Computed values

hydroxylated α-cristobalite SiO$_{2}$(101) (single silanols, 4.9 OH/nm²), reaction O-Si(SiCl3)Cl2* + H2O2 → O-Si(SiCl3)Cl(OOH)* + HCl (co-reactant's ligand exchange; following O-H* + Si2Cl6 → O-Si(SiCl3)Cl2* + HCl; the grafted Si is bonded to one O of the surface; SiCl3 = trichlorosilyl), cell area 1.63 nm² by r2SCAN+rVV10 -> energy of the slab's highest occupied state with respect to vacuum prior to reaction -7.78 eV, position of the initial slab's lowest empty electronic state relative to E$_{vac}$ -1.76 eV, top of the slab's occupied states referenced to vacuum after the step once any gaseous product has left -7.30 eV, slab LUMO energy relative to vacuum after the reaction step (any gaseous product removed) -2.47 eV
β-Si$_{3}$N$_{4}$(0001) surface with 6.0 NH$_{2}$/nm² and 6.0 NH/nm², reaction N-AlEt2* + N2H4 → N-AlEt(NHNH2)* + C2H6 (co-reactant's ligand exchange; following N-H* + AlEt3 → N-AlEt2* + C2H6; the grafted Al is bonded to one N and two NH2 of the surface), cell area 1.50 nm² by r2SCAN+rVV10 -> top of the slab's occupied states referenced to vacuum after the step once any gaseous product has left -4.59 eV, slab LUMO energy relative to vacuum after the reaction step (any gaseous product removed) -0.94 eV, outward dipole moment change Δμ per cell after the reaction step, relative to the surface before it, excluding any gas-phase product -0.12 e Å